Within r2SCAN, Co2CuGe2 (Pmma) is found to have a maximum local magnetic moment of 0.76 Bohr magnetons, a magnetisation μ_0M of 0.16 T, a magnitude of the spin polarisation P at the Fermi energy of 0.00 % and an energy change from FM to the most stable non-FM ordering of 8.1 meV per magnetic atom.
Ba5Hg (C2/m) was studied in r2SCAN (remark: the magnetic order is undecided), where its maximum local magnetic moment equals 0.12 Bohr magnetons, its magnetisation μ_0M equals 0.00 T and its magnitude of the spin polarisation P at the Fermi energy equals 0.00 %.
Within r2SCAN, MnRu2Al3 (P4/mmm) is found to have a maximum local magnetic moment of 3.62 Bohr magnetons, a magnetisation μ_0M of 0.00 T, a magnitude of the spin polarisation P at the Fermi energy of 0.00 % and an energy change from FM to the most stable non-FM ordering of -75 meV per magnetic atom.
GaNb2VO8 (P2_12_12) was studied in r2SCAN, where its maximum local magnetic moment equals 1.43 Bohr magnetons, its magnetisation μ_0M equals 0.00 T and its energy change from FM to the most stable non-FM ordering equals -3 meV per magnetic atom.